DFT results

| formula | system | functional | remark | ΔEa,app (covered − clean), with gas-phase reference states [eV] |
|---|---|---|---|---|
| CH3CH2OH* → CH3CH2O* + H* on Ru(0001) with 1.9 chd per nm² | 1.59 nm² cell, chd: 1,3-cyclohexadiene | r2SCAN+rVV10//rev-vdW-DF2 | the same calculation in rev-vdW-DF2 missed its lab check on clean surfaces' barriers; the clean surface's cell may differ in width | 0.16 |